Q: What does PBEsol give for NbO (P-6m2, #187)?
A: The lowest optical phonon at the zone centre (negative if imaginary) is 295.5 cm⁻¹.

Task: estimate the SevenNet-l3i5 (machine-learned potential) result for Sr2CN2F2 (P-3m1, #164).
Answer: lowest optical phonon at the zone centre (negative if imaginary) 72.45 cm⁻¹

Task: estimate the HISS+SOC result for Na3AuI2 (I4/mmm, #139).
Answer: lowest optical phonon at the zone centre (negative if imaginary) 22.35 cm⁻¹

Task: estimate the PBEsol result for Ba2Cd6BiSb (Amm2).
Answer: lowest optical phonon at the zone centre (negative if imaginary) 30.31 cm⁻¹

Task: estimate the HSE12 result for Zr4InAl (P-6m2).
Answer: lowest optical phonon at the zone centre (negative if imaginary) 88.40 cm⁻¹

Task: estimate the r2SCAN+D4 result for CsO2Cl (Cmcm, #63).
Answer: lowest optical phonon at the zone centre (negative if imaginary) 25.71 cm⁻¹, mean electronic relative permittivity 2.541 and long-wavelength refractive index (mean over directions) 1.594

Q: What does LDA give for CsWBr6 (R-3m, #166)?
A: The lowest optical phonon at the zone centre (negative if imaginary) is -36.30 cm⁻¹.

Task: estimate the PBEsol result for LiSbSe2 (R-3m, #166).
Answer: lowest optical phonon at the zone centre (negative if imaginary) 62.57 cm⁻¹